DFT results

Within r2SCAN, the indium gallium aluminum nitride In2Ga3AlN6 (space group P3m1) is found to have an effective mass of electrons of 0.13 m_0. ordered Sr0.5Ca0.5ZrO3 (space group Fm-3m) was studied in r2SCAN, where its effective mass of electrons equals 0.52 m_0. Within LDA, a sheet of InGaSSe (+1% biaxial strain in its plane) is found to have an effective mass of electrons of 0.19 m_0. Within PBE, the lithium niobium bismuth oxide Li2NbBiO6 (space group R3) (+1% [0001] uniaxial strain) is found to have an effective mass of electrons of 0.64 m_0. Within PBE, LiBF4 (space group Cmcm) is found to have an effective mass of electrons of 0.71 m_0. ordered MgS0.625Se0.375 (space group P3m1) was studied in PBEsol, where its effective mass of electrons equals 0.23 m_0. Within vdW-DF-cx, HfZrGeO6 (space group P3m1) (remark: doubtful) is found to have an effective mass of electrons of 0.95 m_0. Within PBEsol, gamma-Si3N4 (space group Fd-3m) (-1.6% biaxial strain in the (110) plane) is found to have an effective mass of electrons of 0.39 m_0. Experiment gives Si3N4 (amorphous) an electron mass of 0.5 m_e (film, approximate value).